Computed values

- reaction Mo(C6H6)2* + O* → Mo(cyclo[CCHCHCHCHCH])(C6H6)* + OH* on Mo(110) precovered with 9.1 O per nm², periodic surface cell of 1.75 square nanometres: RPBE//rev-vdW-DF2 (remark: the barrier may be far too high, as the path may not begin at the reactant's lowest pose; the clean surface's cell may differ in width) transition-state destabilization relative to the clean surface, both energies referenced to the gas (positive = less stable) 1.06 eV
- the reaction HCHO* → CH2* + O* on Ru(0001) precovered with 2.5 acac per nm², 1.59 nm² cell, acac: acetylacetonate: RPBE//rev-vdW-DF2 (remark: the barrier may be too high, as the path starts above the reactants' lowest state; the clean surface's cell may differ in width) transition-state destabilization relative to the clean surface, both energies referenced to the gas (positive = less stable) 0.50 eV
- reaction Rh(C2H4)2(acac)* → Rh(CH3C(O)CHC(CH2)O)(C2H4)2* + H* on Rh(111) precovered with 15.9 Zn per nm², 1.57 nm² cell, acac: acetylacetonate: optB88-vdW//rev-vdW-DF2 (remark: the same calculation in rev-vdW-DF2 missed its lab check on clean surfaces' barriers; it binds differently on the clean surface) transition-state destabilization relative to the clean surface, both energies referenced to the gas (positive = less stable) 2.43 eV
- reaction Ir(EtCp)(chd)* → Ir(cyclo[CH2CHCHCHCHCH])(EtCp)* + H* on Ir(111) precovered with 5.0 O per nm², 1.61 nm² cell, chd: 1,3-cyclohexadiene: RPBE//rev-vdW-DF2 transition-state destabilization relative to the clean surface, both energies referenced to the gas (positive = less stable) 0.03 eV